orthorhombic LiCuAl2 in No. 65 by r²SCAN, from the optical spectrum -> Drude plasma energy ħω_p 4.17 eV
tetragonal SrSbTe2 in No. 123 by r²SCAN+rVV10, from the optical spectrum -> Drude plasma energy ħω_p 6.76 eV
orthorhombic Sr2Cu3O5 in No. 71 by r²SCAN, from the optical spectrum -> Drude plasma energy ħω_p 3.30 eV
orthorhombic SrAu in No. 62, wavelength: 633, thickness: 10 by PBEsol, from the optical spectrum -> Drude plasma energy ħω_p 3.59 eV
tetragonal PtInAl in No. 123 by r²SCAN, from the optical spectrum -> Drude plasma energy ħω_p 6.95 eV
V-phase Sc2AlSi2 by r²SCAN, from the optical spectrum -> Drude plasma energy ħω_p 3.36 eV
cubic Sr6PdPt in No. 225, wavelength: 633, thickness: 10 by PBE, from the optical spectrum -> Drude plasma energy ħω_p 1.71 eV
1T-NbTe2 in P-3m1 by r²SCAN+rVV10, from the optical spectrum -> Drude plasma energy ħω_p 3.69 eV
hexagonal Sn2TaMoS4 in No. 187 by r²SCAN, from the optical spectrum -> Drude plasma energy ħω_p 4.75 eV
hexagonal Zr6RhTe2 in No. 189 by r²SCAN, from the optical spectrum -> Drude plasma energy ħω_p 3.21 eV
orthorhombic Ti2AlSi3 in No. 38 by r²SCAN, from the optical spectrum -> Drude plasma energy ħω_p 3.38 eV
KNb3O7 in I-4m2 by r²SCAN, from the optical spectrum -> Drude plasma energy ħω_p 3.69 eV
monoclinic Hg3PClF5 in No. 8 by r²SCAN+rVV10, from the optical spectrum -> Drude plasma energy ħω_p 4.22 eV
ScHf2Ti5N8 in I4/mmm by r²SCAN, from the optical spectrum -> Drude plasma energy ħω_p 6.27 eV
orthorhombic RaBaCu4As4 in No. 65, wavelength: 633, thickness: 10 by PBEsol, from the optical spectrum -> Drude plasma energy ħω_p 4.28 eV
trigonal Zr2CBi2 in No. 164 by r²SCAN+rVV10, from the optical spectrum -> Drude plasma energy ħω_p 5.50 eV